DFT results

In₄P₃Sb (I4̄2m) | PET-OMat-S (machine-learned potential) | wavenumber of the lowest-lying optical phonon at the Brillouin zone centre (negative if imaginary): 57.12 cm⁻¹
FeMn₄ (I4/m) | SevenNet-0 (machine-learned potential) (remark: not the ground state) | wavenumber of the lowest-lying optical phonon at the Brillouin zone centre (negative if imaginary): 153.0 cm⁻¹
V₂WMo (Fm3̄m), at 3 GPa | PET-MAD-S 1.6 (machine-learned potential) | wavenumber of the lowest-lying optical phonon at the Brillouin zone centre (negative if imaginary): 181.3 cm⁻¹
Fe₂CoPtNi₂ (P4mm) | r²SCAN | wavenumber of the lowest-lying optical phonon at the Brillouin zone centre (negative if imaginary): -91.77 cm⁻¹
HfSe₂ (R3̄m), at 2 GPa | rev-vdW-DF2 | wavenumber of the lowest-lying optical phonon at the Brillouin zone centre (negative if imaginary): 100.1 cm⁻¹
ZnPSeS₂ (C2/m) | rVV10 | wavenumber of the lowest-lying optical phonon at the Brillouin zone centre (negative if imaginary): 31.15 cm⁻¹
RbScMnCl₆ (P312) | GGA-PBEsol | wavenumber of the lowest-lying optical phonon at the Brillouin zone centre (negative if imaginary): 52.81 cm⁻¹
CaSnSeO6 (P312) | GGA-PBEsol | wavenumber of the lowest-lying optical phonon at the Brillouin zone centre (negative if imaginary): 124.6 cm⁻¹ | average high-frequency dielectric constant: 3.755 | isotropically averaged refractive index n(λ → ∞): 1.938 | Δn (n_e − n_o): -0.206
CSi₃ (P3m1) | r²SCAN | wavenumber of the lowest-lying optical phonon at the Brillouin zone centre (negative if imaginary): 79.26 cm⁻¹
Ag₂HgPbTe₄ (I4̄2m) | r²SCAN | wavenumber of the lowest-lying optical phonon at the Brillouin zone centre (negative if imaginary): 23.17 cm⁻¹
ZrGeO₄ (Cmmm), +1.5% biaxial strain in the (001) plane | GAM | wavenumber of the lowest-lying optical phonon at the Brillouin zone centre (negative if imaginary): 135.3 cm⁻¹ | average high-frequency dielectric constant: 4.919 | isotropically averaged refractive index n(λ → ∞): 2.218
stannite Cu₂ZnSiTe₄ (I4̄2m), +2.4% biaxial strain in the (100) plane | LDA | wavenumber of the lowest-lying optical phonon at the Brillouin zone centre (negative if imaginary): 48.98 cm⁻¹
Cs₂KI₃ (P3̄m1) | PET-MAD-S 1.6 (machine-learned potential) | wavenumber of the lowest-lying optical phonon at the Brillouin zone centre (negative if imaginary): 36.12 cm⁻¹
BaYCuSe₃ (Cmcm) | r²SCAN | wavenumber of the lowest-lying optical phonon at the Brillouin zone centre (negative if imaginary): 49.84 cm⁻¹ | average high-frequency dielectric constant: 6.689 | isotropically averaged refractive index n(λ → ∞): 2.586
Cd₃SnTe₄ (I4̄2m), on the lattice of Zn3SnTe4 | r²SCAN | wavenumber of the lowest-lying optical phonon at the Brillouin zone centre (negative if imaginary): -42.92 cm⁻¹
InSbO₃ (R3m) | LDA | wavenumber of the lowest-lying optical phonon at the Brillouin zone centre (negative if imaginary): 139.7 cm⁻¹
LiTiTe₂ (P3̄m1), on the lattice of LiScTe2 | GGA-PBEsol | wavenumber of the lowest-lying optical phonon at the Brillouin zone centre (negative if imaginary): 96.75 cm⁻¹
tau-MnAl, -2.4% biaxial strain in the (110) plane, other dimensions held | SevenNet-l3i5 (machine-learned potential) | wavenumber of the lowest-lying optical phonon at the Brillouin zone centre (negative if imaginary): 288.9 cm⁻¹
Cd3Se2Te (P3m1) | GGA-PBEsol | wavenumber of the lowest-lying optical phonon at the Brillouin zone centre (negative if imaginary): 27.15 cm⁻¹
ScRuNiSn (F4̄3m) | GGA-PBEsol | wavenumber of the lowest-lying optical phonon at the Brillouin zone centre (negative if imaginary): 151.6 cm⁻¹
CsRbHOCl (P1), +1.5% biaxial strain in the (001) plane, other dimensions held | HISS | wavenumber of the lowest-lying optical phonon at the Brillouin zone centre (negative if imaginary): 35.19 cm⁻¹
BaCu₂O₃ (Cmmm) | r²SCAN | wavenumber of the lowest-lying optical phonon at the Brillouin zone centre (negative if imaginary): 109.8 cm⁻¹
TaWMo₂N₄ (Amm2) | PET-OMat-S (machine-learned potential) | wavenumber of the lowest-lying optical phonon at the Brillouin zone centre (negative if imaginary): 130.5 cm⁻¹
GeSi7C8 (F-43m) | PET-OMAD-S (machine-learned potential) | wavenumber of the lowest-lying optical phonon at the Brillouin zone centre (negative if imaginary): 200.1 cm⁻¹ | lattice thermal conductivity at 300 K, averaged over x, y and z: 204.3 W m-1 K-1 | isotopically pure lattice thermal conductivity κ_pure at 300 K, averaged over x, y and z: 270.2 W m-1 K-1
InGa₂AlO₆ (R3̄) | GGA-PBEsol | wavenumber of the lowest-lying optical phonon at the Brillouin zone centre (negative if imaginary): 112.9 cm⁻¹ | average high-frequency dielectric constant: 4.088 | isotropically averaged refractive index n(λ → ∞): 2.022 | Δn (n_e − n_o): -0.172
AlB₂N₃ (P4̄m2), at 4.5 GPa | GGA-PBEsol | wavenumber of the lowest-lying optical phonon at the Brillouin zone centre (negative if imaginary): 186.3 cm⁻¹
Mn2GaSi (P4/mmm), on the lattice of Mn2AlSi | GGA-PBEsol | wavenumber of the lowest-lying optical phonon at the Brillouin zone centre (negative if imaginary): 189.4 cm⁻¹
SrZrF₆ (Fm3̄m) | LDA | wavenumber of the lowest-lying optical phonon at the Brillouin zone centre (negative if imaginary): -29.32 cm⁻¹
Mg₂NiN₂ (C2/m) | GGA-PBEsol | wavenumber of the lowest-lying optical phonon at the Brillouin zone centre (negative if imaginary): 138.5 cm⁻¹
Zr₃S₃Se₂Te (P3m1) | LDA | wavenumber of the lowest-lying optical phonon at the Brillouin zone centre (negative if imaginary): 24.65 cm⁻¹
InGa₄As₂P₃ (R3m) | r²SCAN | wavenumber of the lowest-lying optical phonon at the Brillouin zone centre (negative if imaginary): 45.91 cm⁻¹
IrRhAl₂ (Cmme) | GGA-PBEsol | wavenumber of the lowest-lying optical phonon at the Brillouin zone centre (negative if imaginary): 37.10 cm⁻¹